Relaxed structures from a DFT study of these cases:
- Sc in place of one Al atom in the top plane of the Al-terminated θ-CuAl2(001) surface
- Sc in place of one Al atom 2.3 Å below the Al-terminated θ-CuAl2(001) surface
- Sc in place of one Al atom 4.7 Å below the Al-terminated θ-CuAl2(001) surface

They can include metastable forms, forms that only their symmetry keeps from distorting, and reference structures, such as a clean host or a free molecule. Many lattices were held, and may come from another functional. Learned potentials proposed many of the starting structures, and made any amorphous part.

A slab (47 Al, 20 Cu and 1 Sc atoms), relaxed in rev-vdW-DF2 with the first 24 atoms held:
68
Lattice="8.5418 0 0 0 8.5418 0 0 0 25.7" pbc="T T F"
Al 2.135 0.783 5.5
Al 5.054 2.135 5.5
Al 7.758 2.135 5.5
Al 2.135 3.488 5.5
Al 6.406 5.054 5.5
Al 0.783 6.406 5.5
Al 3.488 6.406 5.5
Al 6.406 7.758 5.5
Cu 0 0 6.717
Cu 4.271 0 6.717
Cu 0 4.271 6.717
Cu 4.271 4.271 6.717
Al 6.406 0.783 7.934
Al 0.783 2.135 7.934
Al 3.488 2.135 7.934
Al 6.406 3.488 7.934
Al 2.135 5.054 7.934
Al 5.054 6.406 7.934
Al 7.758 6.406 7.934
Al 2.135 7.758 7.934
Cu 0 0 9.15
Cu 4.271 0 9.15
Cu 0 4.271 9.15
Cu 4.271 4.271 9.15
Al 2.145 0.775 10.358
Al 5.061 2.136 10.359
Al 7.778 2.136 10.366
Al 2.145 3.497 10.36
Al 6.412 5.045 10.352
Al 0.79 6.407 10.351
Al 3.5 6.407 10.377
Al 6.412 7.769 10.353
Cu 4.292 0.014 11.564
Cu 0.016 4.284 11.56
Cu 4.292 4.26 11.564
Cu 0.017 8.532 11.56
Al 0.786 2.137 12.747
Al 6.435 0.784 12.774
Al 3.516 2.138 12.762
Al 6.434 3.49 12.775
Al 2.175 5.064 12.76
Al 5.06 6.408 12.769
Al 7.773 6.409 12.773
Al 2.174 7.754 12.761
Cu 4.313 0.015 13.995
Cu 0.035 4.286 13.979
Cu 4.314 4.261 13.995
Cu 0.034 8.53 13.98
Al 2.172 0.791 15.122
Al 2.174 3.482 15.12
Al 0.887 6.408 15.148
Al 5.119 2.139 15.174
Al 7.822 2.137 15.159
Al 6.457 5.068 15.165
Al 3.641 6.408 15.233
Al 6.455 7.751 15.165
Cu 4.36 0.052 16.496
Cu 4.362 4.225 16.496
Cu 0.095 4.311 16.459
Cu 0.088 8.501 16.464
Al 3.34 2.139 17.393
Al 2.275 5.065 17.445
Al 2.273 7.751 17.446
Al 6.534 0.825 17.506
Al 0.706 2.136 17.529
Al 6.541 3.467 17.512
Sc 5.49 6.411 17.617
Al 8.358 6.403 17.856

A slab (47 Al, 20 Cu and 1 Sc atoms), relaxed in rev-vdW-DF2 with the first 24 atoms held:
68
Lattice="8.5418 0 0 0 8.5418 0 0 0 25.7" pbc="T T F"
Al 2.135 0.783 5.5
Al 5.054 2.135 5.5
Al 7.758 2.135 5.5
Al 2.135 3.488 5.5
Al 6.406 5.054 5.5
Al 0.783 6.406 5.5
Al 3.488 6.406 5.5
Al 6.406 7.758 5.5
Cu 0 0 6.717
Cu 4.271 0 6.717
Cu 0 4.271 6.717
Cu 4.271 4.271 6.717
Al 6.406 0.783 7.934
Al 0.783 2.135 7.934
Al 3.488 2.135 7.934
Al 6.406 3.488 7.934
Al 2.135 5.054 7.934
Al 5.054 6.406 7.934
Al 7.758 6.406 7.934
Al 2.135 7.758 7.934
Cu 0 0 9.15
Cu 4.271 0 9.15
Cu 0 4.271 9.15
Cu 4.271 4.271 9.15
Al 7.765 2.136 10.348
Al 0.793 6.406 10.336
Al 2.146 0.775 10.372
Al 5.043 2.136 10.364
Al 2.147 3.495 10.373
Al 6.418 5.047 10.367
Al 3.512 6.406 10.379
Al 6.418 7.765 10.367
Cu 0.028 0.007 11.554
Cu 4.281 0 11.569
Cu 0.027 4.265 11.554
Cu 4.282 4.272 11.569
Al 6.455 0.789 12.731
Al 0.823 2.137 12.723
Al 6.455 3.479 12.731
Al 5.118 6.408 12.731
Al 7.805 6.408 12.746
Al 3.553 2.136 12.791
Al 2.177 5.061 12.786
Al 2.177 7.756 12.788
Cu 4.384 0.006 13.992
Cu 0.053 0.085 13.976
Cu 0.053 4.189 13.975
Cu 4.384 4.267 13.99
Al 2.22 0.772 15.181
Al 5.209 2.137 15.167
Al 7.91 2.138 15.25
Al 2.221 3.499 15.178
Al 6.553 5.043 15.163
Sc 0.869 6.408 15.209
Al 3.745 6.408 15.201
Al 6.555 7.778 15.171
Cu 4.473 0.035 16.475
Cu 4.47 4.236 16.469
Cu 0.14 0.014 16.609
Cu 0.147 4.257 16.604
Al 3.533 2.136 17.417
Al 2.369 5.097 17.449
Al 6.563 0.845 17.528
Al 6.566 3.465 17.538
Al 7.598 6.404 17.46
Al 2.367 7.72 17.452
Al 0.897 2.135 17.586
Al 4.957 6.402 17.669

A slab (47 Al, 20 Cu and 1 Sc atoms), relaxed in rev-vdW-DF2 with the first 24 atoms held:
68
Lattice="8.5418 0 0 0 8.5418 0 0 0 25.7" pbc="T T F"
Al 2.135 0.783 5.5
Al 5.054 2.135 5.5
Al 7.758 2.135 5.5
Al 2.135 3.488 5.5
Al 6.406 5.054 5.5
Al 0.783 6.406 5.5
Al 3.488 6.406 5.5
Al 6.406 7.758 5.5
Cu 0 0 6.717
Cu 4.271 0 6.717
Cu 0 4.271 6.717
Cu 4.271 4.271 6.717
Al 6.406 0.783 7.934
Al 0.783 2.135 7.934
Al 3.488 2.135 7.934
Al 6.406 3.488 7.934
Al 2.135 5.054 7.934
Al 5.054 6.406 7.934
Al 7.758 6.406 7.934
Al 2.135 7.758 7.934
Cu 0 0 9.15
Cu 4.271 0 9.15
Cu 0 4.271 9.15
Cu 4.271 4.271 9.15
Al 7.77 2.136 10.35
Al 0.795 6.407 10.336
Al 2.148 0.775 10.373
Al 5.047 2.135 10.363
Al 2.148 3.497 10.374
Al 6.419 5.049 10.364
Al 3.512 6.407 10.379
Al 6.419 7.767 10.366
Cu 0.031 0.004 11.555
Cu 4.284 0.001 11.569
Cu 0.03 4.268 11.554
Cu 4.284 4.271 11.568
Al 6.463 0.789 12.729
Al 0.819 2.136 12.725
Al 6.462 3.481 12.727
Al 5.123 6.408 12.727
Al 3.549 2.136 12.79
Al 2.178 5.061 12.79
Al 7.806 6.407 12.75
Al 2.178 7.756 12.792
Cu 4.392 0.008 13.987
Cu 0.059 0.085 13.981
Cu 0.059 4.188 13.979
Cu 4.392 4.265 13.985
Al 5.233 2.136 15.15
Al 2.229 0.771 15.183
Al 2.229 3.502 15.18
Al 6.562 5.037 15.167
Sc 0.868 6.408 15.218
Al 3.74 6.407 15.19
Al 6.563 7.775 15.17
Al 7.932 2.137 15.27
Cu 4.482 0.032 16.462
Cu 4.48 4.239 16.458
Cu 0.155 0.017 16.627
Cu 0.156 4.255 16.623
Al 3.589 2.136 17.417
Al 6.567 0.835 17.532
Al 6.567 3.454 17.537
Al 2.383 5.094 17.455
Al 7.6 6.405 17.467
Al 2.384 7.718 17.456
Al 0.955 2.137 17.586
Al 4.961 6.404 17.658

A slab (47 Al, 20 Cu and 1 Sc atoms), relaxed in rev-vdW-DF2 with the first 24 atoms held:
68
Lattice="8.5418 0 0 0 8.5418 0 0 0 25.7" pbc="T T F"
Al 2.135 0.783 5.5
Al 5.054 2.135 5.5
Al 7.758 2.135 5.5
Al 2.135 3.488 5.5
Al 6.406 5.054 5.5
Al 0.783 6.406 5.5
Al 3.488 6.406 5.5
Al 6.406 7.758 5.5
Cu 0 0 6.717
Cu 4.271 0 6.717
Cu 0 4.271 6.717
Cu 4.271 4.271 6.717
Al 6.406 0.783 7.934
Al 0.783 2.135 7.934
Al 3.488 2.135 7.934
Al 6.406 3.488 7.934
Al 2.135 5.054 7.934
Al 5.054 6.406 7.934
Al 7.758 6.406 7.934
Al 2.135 7.758 7.934
Cu 0 0 9.15
Cu 4.271 0 9.15
Cu 0 4.271 9.15
Cu 4.271 4.271 9.15
Al 7.747 2.135 10.339
Al 6.388 5.054 10.326
Al 3.4 6.406 10.274
Al 6.388 7.76 10.326
Al 2.105 0.78 10.363
Al 5.005 2.136 10.394
Al 2.105 3.492 10.363
Al 0.689 6.406 10.397
Cu 8.493 0.059 11.574
Cu 8.492 4.211 11.575
Cu 4.2 4.279 11.586
Cu 4.199 8.534 11.585
Al 6.33 0.787 12.799
Al 0.703 2.135 12.828
Al 3.424 2.135 12.767
Al 6.329 3.483 12.799
Al 1.964 5.035 12.816
Sc 7.364 6.406 12.765
Al 1.964 7.776 12.815
Al 4.47 6.406 12.861
Cu 4.131 0.031 14.05
Cu 8.434 0.039 14.076
Cu 4.129 4.24 14.052
Cu 8.434 4.232 14.076
Al 4.949 2.137 15.222
Al 6.29 5.065 15.244
Al 0.601 6.408 15.226
Al 6.293 7.749 15.244
Al 2.014 0.788 15.259
Al 7.657 2.136 15.276
Al 2.014 3.488 15.264
Al 3.309 6.408 15.327
Cu 4.152 4.296 16.546
Cu 4.152 8.521 16.542
Cu 8.404 0.027 16.595
Cu 8.407 4.247 16.594
Al 6.257 0.815 17.538
Al 0.769 2.137 17.544
Al 3.398 2.137 17.526
Al 6.261 3.464 17.54
Al 1.987 5.101 17.531
Al 1.987 7.729 17.532
Al 5.005 6.409 17.554
Al 7.641 6.407 17.575
